DFT results

Q: What does optPBE-vdW give for a nitrogen substitutional on sulfur in Mn2GeS4 (I41/amd, #141) (1 in 16)?
A: The density of electronic states g(E) within roughly 0.4 eV on either side of the Fermi level is 0.631 states/eV per atom, the spin polarisation of the electronic states near the Fermi level is -43.68 %, the total magnetic moment per cell is 14.7 Bohr magnetons and the largest single-site spin moment (m_max) is 2.094 Bohr magnetons.